Calculated properties

## La2MgMnO6 (R-3), for T = 300 K
r²SCAN+U results
phonon frequency at 50% of cumulative κ_lat (grain size 100 nm): 105 cm⁻¹
phonon frequency at 90% of cumulative κ_lat (grain size 100 nm): 417 cm⁻¹

## SrZr4(AsO4)6 (R-3), for T = 300 K
DFT-r2SCAN results
phonon frequency at 50% of cumulative κ_lat (grain size 100 nm): 84 cm⁻¹
phonon frequency at 90% of cumulative κ_lat (grain size 100 nm): 277 cm⁻¹

## double perovskite Sr2MgWO6 (I4/m), for T = 300 K
DFT-r2SCAN results
phonon frequency at 50% of cumulative κ_lat (grain size 100 nm): 150 cm⁻¹
phonon frequency at 90% of cumulative κ_lat (grain size 100 nm): 425 cm⁻¹

## FrCaBO3 (P2_13), for T = 300 K
DFT-r2SCAN results
phonon frequency at 90% of cumulative κ_lat (grain size 100 nm): 232 cm⁻¹

## Sr2CoNbO6 (Fm-3m), for T = 600 K
r²SCAN+U results
phonon frequency at 50% of cumulative κ_lat (grain size 100 nm): 147 cm⁻¹
phonon frequency at 90% of cumulative κ_lat (grain size 100 nm): 398 cm⁻¹

## Y2Mo3O12 (Pba2), for T = 300 K
DFT-r2SCAN results
phonon frequency at 90% of cumulative κ_lat (grain size 100 nm): 236 cm⁻¹

## sodalite-type Mg4P6N12S, for T = 300 K
DFT-r2SCAN results
phonon frequency at 50% of cumulative κ_lat (grain size 100 nm): 127 cm⁻¹
phonon frequency at 90% of cumulative κ_lat (grain size 100 nm): 314 cm⁻¹

## KBePO4 (Pna2_1), for T = 300 K
DFT-r2SCAN results
phonon frequency at 50% of cumulative κ_lat (grain size 100 nm): 109 cm⁻¹